compound & space group & system & theory & calculated bandgap energy [eV] \\
\hline
(010)-oriented Ir5Pt surface & Cmmm & 5.8 Å film & HSE06 & 0.0 \\
Be2GeSiAs3P & P1 & - & HSE06 & 1.3 \\
CsRbMnI6 & F-43m & - & HSE06 & 0.0 \\
Mn3B2 & P4/mbm & (101) surface, 7.7 Å film & HSE06 & 0.0 \\
(001)-oriented Zr2Zn3 surface & Cmcm & 4.2 Å film & r2SCAN & 0.0 \\
(010)-oriented Hf2TiMoN2 surface & Amm2 & 11.2 Å film & HSE06 & 0.0 \\
TiAu2Al & - & slab model of the (110) surface, about 9 Å thick & PBEsol & 0.0 \\
ZrNb7Ni & Imm2 & - & HSE06 & 0.0 \\
(100)-oriented AuCu2Zn surface & I4/mmm & 3.8 Å film & r²SCAN+SOC & 0.0 \\
Au5Sn4 & I4/m & - & HSE12 & 0.0 \\
La2Ni2Ga & C2/c & - & EV93 & 0.0 \\
(0001)-oriented hexagonal YH3O3 surface & - & 8.7 Å film & PBEsol & 4.0 \\
Li6S2Se & I4/mmm & - & HSE06 & 4.1 \\
(110)-oriented Ca4Ga2N surface & I41/amd & 8.4 Å film & HISS & 0.0 \\
La3RuSn & - & slab model of the (010) surface, about 7 Å thick (on the ordered crystal's own axes), with Lu for the outermost La & r2SCAN & 0.0 \\
(010)-oriented RbCl2F surface & Cm & 4.6 Å film & r2SCAN & 3.5 \\
YMoN3 & P21/m & (110) surface, 6.0 Å film & HISS+SOC & 3.1 \\
(010)-oriented Ba2Au6AgZn surface & C2/m & 10.3 Å film & HSE12s & 0.0 \\
(001)-oriented NiCu surface & I41/amd & 5.2 Å film & HSE06 & 0.0 \\
(010)-oriented La3FeAu surface & C2/m & 3.8 Å film & r2SCAN & 0.0 \\
WRh5 & P-62m & - & HSE06 & 0.0 \\
Ru2CuAl3 & - & (010) film, about 12 Å thick ({110} on the underlying cubic axes), with Co for the outermost Ru & r2SCAN & 0.0 \\
FrRb2Br3 & P-3m1 & (10-10) surface, 17.1 Å film & SG4 & 3.0 \\
CsKMgCdSb2 & Pmm2 & - & DSH & 1.1 \\